When AuI4Li (space group P2_1/c, #14) is calculated with r2SCAN+rVV10, the C46 is 3.0 GPa.

We ran r2SCAN+rVV10 on GaSbSr2Te5 (space group Cmc2_1, #36) and found that its C44 is 16.1 GPa, its C55 is 32.4 GPa and its C66 is 20.2 GPa.

When In5Rh2Sc4 (space group P2/m, #10) is calculated with r2SCAN meta-GGA, the C46 is 5.1 GPa.

When BaMnSrTe3 (space group Cmcm, #63) is calculated with r2SCAN+rVV10 (remark: elastically unstable), the C11 is 62.9 GPa, the C12 is 24.7 GPa, the C13 is 12.2 GPa, the C22 is 42.7 GPa, the C23 is 15.0 GPa and the C33 is 43.0 GPa.

We ran r2SCAN meta-GGA on Co3NiRh4 (space group I4/mmm, #139) and found that its C11 is 311 GPa, its C12 is 146 GPa, its C13 is 199 GPa, its C33 is 286 GPa, its C44 is 153 GPa and its C66 is 115 GPa.

When Ga2N4Sr5 (space group Cmce, #64) is calculated with r2SCAN meta-GGA, the C44 is 39.3 GPa, the C55 is 27.5 GPa and the C66 is 33.0 GPa.

We ran r2SCAN meta-GGA on 2H delafossite AlAuO2 and found that its C11 is 327 GPa, its C12 is 104 GPa, its C13 is 102 GPa, its C33 is 512 GPa and its C44 is 34.9 GPa.

When F6Ni2Rb (space group Fd-3m, #227) is calculated with r2SCAN+U, the C11 is 104 GPa, the C12 is 44.5 GPa and the C44 is 32.8 GPa.